{"formula": "In5Al2P7", "sg": "R3m, rhombohedral", "xc": "DFT-PBEsol", "mean atomic volume [Å³ per atom]": 24}
{"formula": "Mg2Zn4S3Te3", "sg": "P3m1", "xc": "DFT-PBEsol", "mean atomic volume [Å³ per atom]": 25}
{"formula": "Sc2S3", "sg": "R-3", "case": "at 2 GPa", "xc": "DFT-PBEsol", "mean atomic volume [Å³ per atom]": 20}
{"formula": "La3H2FCl6", "sg": "Cm, monoclinic", "xc": "r2SCAN+rVV10", "mean atomic volume [Å³ per atom]": 23}
{"formula": "BaBe2N2", "sg": "I4/mcm, tetragonal", "xc": "DFT-PBEsol", "mean atomic volume [Å³ per atom]": 13}
{"formula": "Zn5CdO6", "sg": "R32, rhombohedral", "xc": "hybrid DFT (HSE06)", "mean atomic volume [Å³ per atom]": 12}
{"formula": "Ga2CS", "sg": "P-4m2, tetragonal", "xc": "PET-OMAD-S+D3(BJ) (machine-learned potential)", "mean atomic volume [Å³ per atom]": 15}
{"formula": "Sc6Bi2PS3", "sg": "C2/m", "xc": "PET-OMAD-S (machine-learned potential)", "mean atomic volume [Å³ per atom]": 20}